Simulation summary

Within r2SCAN meta-GGA, LaYCoIn in Cmc21 is found to have a calculated bandgap of 0.0 eV. A (010)-oriented surface of Ag5Cu in Amm2 (film 8.4 angstroms in thickness) was studied in HSE12, where its calculated bandgap equals 0.0 eV.